Simulation summary

At the CCSD(T)//ωB97X-D3(BJ) level, gaseous HfF4(C2H4) (name: (ethylene)tetrafluorohafnium) (remark: not checked against measurements) shows an ionisation energy (vertical) of 11.96 eV, an adiabatic ionization potential (cation consists of loosely bound fragments) of 10.38 eV, an adiabatic electron affinity EA_ad of 1.16 eV and a vertical photodetachment energy of the anion of 2.61 eV.